Simulation summary

DFT-r2SCAN gives HfRu$_2$Ti$_3$ (P4/mmm) a theoretical band gap in the presence of spin-orbit coupling of 0.00 eV. DFT-r2SCAN predicts that Hf2ZnGe (P21/m) has a theoretical band gap in the presence of spin-orbit coupling of 0.00 eV.